transition-state theory on r2SCAN+rVV10 predicts that the reaction O-AlMe(OiPr)* + N2H4 → O-Al(OiPr)(NHNH2)* + CH4 (co-reactant's ligand exchange; following O-H* + AlMe2(OiPr) → O-AlMe(OiPr)* + CH4; the grafted Al is bonded to one O and one OH of the surface) on α-cristobalite SiO2(101) with a single-silanol surface concentration of 4.9 × 10¹⁴ cm⁻² (slab area 1.63 nm² per cell) (remark: this method missed its lab check on barriers) has a log10 of the rate constant of crossing the barrier in s⁻¹ (from the adsorbed state, 400 °C) of 2.6.